Simulation summary

CrS$_{2}$ [Pa$\bar{3}$]
functional: r2SCAN
magnetic moment: 0.68 μB per atom

Sr$_{2}$CuWO$_{6}$ [I4/m]
functional: rSCAN
magnetic moment: 0.10 μB per atom

MnFe$_{7}$B$_{4}$ [Cmm2], (001) in-plane biaxial strain of -1.2%
functional: PBEsol
magnetic moment: 0.91 μB per atom

Cu2Mn2PAs [P4mm]
functional: WC
magnetic moment: 0.00 μB per atom

Na$_{5}$V$_{2}$O$_{6}$ [P$\bar{3}$1m]
functional: PBE+U
magnetic moment: 0.23 μB per atom

double perovskite Ba2NiMoO6 [Fm-3m]
functional: PBE+U
magnetic moment: 0.00 μB per atom

tetragonal MoO$_{2}$
functional: PBEsol
magnetic moment: 0.64 μB per atom

Ti$_{2}$AgCu$_{3}$Al$_{2}$ [Pm], (010) in-plane biaxial strain of -4.5%
functional: PBE
magnetic moment: 0.01 μB per atom

Ca2 Cr1 O6 Ru1 [P4/mmm]
functional: r2SCAN
magnetic moment: 0.00 μB per atom

TiBr$_{3}$, nanosheet, uniaxially strained by +1.5% along a shortest lattice vector
functional: r2SCAN
magnetic moment: 0.25 μB per atom

Co2PtO4 [Imma]
functional: PBEsol
remark: not the ground state
magnetic moment: 0.80 μB per atom

Mn$_{2}$Au [Cmcm]
functional: r2SCAN
magnetic moment: 0.00 μB per atom

CuCr$_{4}$AlTe$_{8}$ [F$\bar{4}$3m]
functional: PBE
magnetic moment: 0.85 μB per atom

VSSe, sheet, +1% biaxial strain in its plane
functional: PBE+U
magnetic moment: 0.33 μB per atom

corundum V$_{2}$O$_{3}$, ε$_{biax}$ = -3% in the (10$\bar{1}$0) plane, all other strains zero
functional: PBEsol
magnetic moment: 0.41 μB per atom

MnFePtNi [Pmm2], +3% biaxial strain in the (010) plane
functional: RPBE
remark: doubtful
magnetic moment: 0.00 μB per atom